Computed values

LDA+U predicts that trigonal Sr2CoZnO2Se2 (P3m1) has a net magnetic moment μ of 0.38 Bohr magnetons per atom.
LDA predicts that cubic WCo (Pm-3m) (remark: not the ground state) has a net magnetic moment μ of 0.00 Bohr magnetons per atom.
PBEsol+SOC gives tetragonal CrRh4 (I4/m) (remark: doubtful: the run may have ended in a false, metastable or unconverged electronic or spin state) a net magnetic moment μ of 0.00 Bohr magnetons per atom.
r2SCAN+SOC predicts that trigonal CoCl2 (cobalt chloride) (P-3m1) has a net magnetic moment μ of 1.00 Bohr magnetons per atom.